DD-RSH-CAM predicts that Si on Al's site in YAG (Y3Al5O12) (space group Ia-3d) (on the 24d site with 4 O neighbours at a mean 1.77 Å) has a d_min(Si–O), q = +1 of 1.63 Å, a magnitude of the Si displacement from its lattice site for defect charge +1 of 0.00 Å, a d_min(Si–O), q = 0 of 1.62 Å and a magnitude of the Si displacement from its lattice site for defect charge 0 of 0.02 Å.
HSE06 gives the point defect Si_Zr in hafnium zirconate (space group #2) (ordered alloy) a d_min(Si–O), q = +4 of 1.68 Å, a magnitude of the Si displacement from its lattice site for defect charge +4 of 0.57 Å, a d_min(Si–O), q = +2 of 1.65 Å, a magnitude of the Si displacement from its lattice site for defect charge +2 of 0.65 Å, a d_min(Si–O), q = 0 of 1.64 Å and a magnitude of the Si displacement from its lattice site for defect charge 0 of 0.53 Å.